Relaxed structures from a DFT study of Mo on Sb's site in BiSbTe3 (P2/m)

They can include metastable forms and reference structures, such as a clean host or a free molecule. Learned potentials proposed many of the starting structures, and made any amorphous part.

A periodic cell (Bi10MoSb9Te30, charge -3), relaxed in DD-RSH-CAM:
50
Lattice="-7.5259 8.6777 0.0044 5.0161 4.3389 10.3884 2.5098 8.6777 -10.3928" pbc="T T T"
Sb 1.263 10.936 -8.469
Bi -2.592 13.022 -8.442
Te 0.074 8.611 -6.673
Te 0.084 13.013 -6.75
Te 3.729 10.868 -6.59
Te -3.907 15.175 -6.623
Te -1.234 15.159 -3.761
Te -1.19 6.512 -3.747
Te -5.103 13.049 -3.654
Te 2.284 12.73 -3.491
Te 2.24 8.997 -3.414
Te -0.956 10.893 -3.407
Bi 5.02 13.007 -2.116
Sb 1.346 15.117 -2.108
Bi -2.514 17.309 -2.091
Sb 1.258 6.51 -2.003
Bi -2.495 8.687 -2.032
Bi -2.498 13.046 -1.964
Sb -6.25 10.855 -1.947
Mo 1.264 10.888 -1.879
Te 0.134 8.89 -0.158
Te 3.563 10.836 -0.097
Te 0.065 12.798 -0.074
Te 0.013 4.298 0.04
Te -3.772 6.509 0.033
Te -3.762 10.829 0.028
Te 7.509 13.015 -0.001
Te 3.766 15.173 0.015
Te -0.011 17.354 0.008
Te 3.756 6.534 0.061
Sb -1.176 10.875 1.9
Bi 2.512 8.702 1.979
Sb 6.288 10.841 1.992
Bi 2.581 12.988 2.048
Sb -1.193 15.196 1.99
Bi 2.513 4.382 2.104
Sb -1.296 6.538 2.088
Bi -5.079 8.7 2.073
Te -2.473 8.577 3.72
Te 5.146 8.606 3.651
Te 1.206 10.853 3.738
Te -2.338 13.02 3.659
Te 1.247 15.184 3.743
Te 1.193 6.499 3.78
Te 3.793 6.509 6.648
Te -3.731 10.824 6.629
Te -0.083 8.667 6.745
Te -0.085 13.033 6.733
Bi 2.553 8.695 8.407
Sb -1.264 10.846 8.46

A periodic cell (Bi10MoSb9Te30, charge -1, net moment 2 μB), relaxed in DD-RSH-CAM:
50
Lattice="-7.5259 8.6777 0.0044 5.0161 4.3389 10.3884 2.5098 8.6777 -10.3928" pbc="T T T"
Sb 1.289 10.861 -8.455
Bi -2.532 13.014 -8.448
Te 0.098 13.022 -6.772
Te 0.1 8.684 -6.716
Te 3.705 10.849 -6.665
Te -3.852 15.185 -6.657
Te -1.185 6.511 -3.772
Te -5.08 13.05 -3.671
Te -1.206 15.177 -3.742
Te 2.311 8.841 -3.503
Te -0.998 10.862 -3.527
Te 2.316 12.853 -3.487
Bi -2.486 8.682 -2.058
Bi 5.016 12.983 -2.08
Bi -2.53 17.342 -2.054
Sb 1.256 6.528 -2.007
Sb -6.271 10.836 -2.001
Bi -2.486 13.017 -2.009
Sb 1.256 15.144 -1.994
Mo 1.246 10.847 -1.781
Te 0.079 8.822 -0.109
Te 3.606 10.852 -0.114
Te 0.085 12.872 -0.092
Te 0.003 4.328 -0.021
Te -3.761 6.512 -0.024
Te 3.759 6.516 0
Te -3.766 10.833 -0.01
Te 3.762 15.185 -0.019
Te -0.009 17.361 -0.02
Bi 2.499 4.354 2.01
Sb -1.264 6.482 2.013
Bi -5.029 8.7 2.008
Bi 2.501 8.683 2.009
Sb -1.229 10.848 1.961
Sb 6.337 10.878 2.016
Bi 2.528 13.011 2.016
Sb -1.241 15.212 2.024
Te -2.409 12.999 3.65
Te 1.206 6.501 3.727
Te -2.422 8.638 3.654
Te 5.13 8.641 3.662
Te 1.21 10.846 3.729
Te 1.22 15.192 3.698
Te 3.806 6.491 6.614
Te -3.717 10.832 6.631
Te -0.099 8.664 6.707
Te -0.076 13.044 6.698
Bi 2.53 8.662 8.326
Sb -1.257 10.821 8.406
Te -2.508 13.008 10.368

A periodic cell (Bi10MoSb9Te30, charge -3, net moment 2 μB), relaxed in DD-RSH-CAM:
50
Lattice="-7.5259 8.6777 0.0044 5.0161 4.3389 10.3884 2.5098 8.6777 -10.3928" pbc="T T T"
Sb 1.313 10.894 -8.511
Bi -2.553 13.019 -8.49
Te 0.098 13.021 -6.814
Te 0.125 8.72 -6.737
Te 3.706 10.836 -6.684
Te -3.879 15.196 -6.682
Te -1.181 6.494 -3.771
Te -5.061 13.122 -3.663
Te -1.226 15.207 -3.742
Te 2.313 8.896 -3.484
Te -0.983 10.88 -3.517
Te 2.286 12.845 -3.475
Bi -2.47 8.675 -2.051
Bi 5.029 12.964 -2.076
Sb 1.282 6.528 -2.006
Sb -6.24 10.76 -1.98
Bi -2.513 13.023 -2.009
Sb 1.22 15.102 -1.961
Bi -2.542 17.336 -2.047
Mo 1.227 10.864 -1.763
Te 0.103 8.834 -0.107
Te 3.574 10.859 -0.121
Te 0.078 12.871 -0.081
Te 0.034 4.345 -0.029
Te -3.74 6.511 -0.033
Te 3.773 6.523 0.006
Te -3.752 10.843 -0.011
Te 3.752 15.174 -0.027
Te -0.035 17.352 -0.015
Bi 2.526 4.366 2.025
Sb -1.28 6.479 1.975
Bi -5.024 8.703 1.984
Bi 2.496 8.689 2.038
Sb -1.276 10.862 1.95
Sb 6.322 10.968 2.022
Bi 2.509 13.002 2.018
Sb -1.253 15.277 2.03
Te -2.45 8.588 3.634
Te -2.414 12.906 3.644
Te 1.224 6.5 3.748
Te 5.131 8.582 3.674
Te 1.21 10.852 3.745
Te 1.233 15.219 3.687
Te 3.806 6.456 6.616
Te -3.699 10.82 6.644
Te -0.101 8.661 6.735
Te -0.037 13.09 6.727
Bi 2.556 8.639 8.33
Sb -1.259 10.72 8.422
Te -2.51 13.007 10.352
